Task: estimate the HSE06 on r2SCAN geometries result for an O atom (bonded to 1 In and 2 Ga; 2.99 Å from the defect) at interstitial H (charge -1; as a hydroxyl; nearest metals Ga at 2.5 Å, In at 2.7 Å, In at 2.9 Å, In at 2.9 Å and In at 3.0 Å) in amorphous oxide with a metal composition of In:Ga:Zn = 3:2:1 (remark: such values missed their lab check; a learned potential made the glass; it may ionize in a larger cell; metals trap two of the electrons, and in HSE06 such forms are almost never as stable as charge +1; includes a lasting rearrangement of the glass).
Answer: ¹⁷O C_Q 4.13 MHz

Task: estimate the r2SCAN on HSE06 geometries result for the Mg-N pair (Mg_Al–N_O) in sapphire (Al₂O₃) (charge +1, spin 1/2, about C1 symmetry, nucleus: O with 4 Al at 1.84 to 2.01 Å, 2.59 Å from the atom with the most spin) (remark: in a test radical the isotropic part was over 25% off the all-electron value).
Answer: ¹⁷O isotropic hyperfine coupling constant -13.6 MHz and anisotropic ¹⁷O hyperfine coupling constant b (A∥ = a + 2b) -8.01 MHz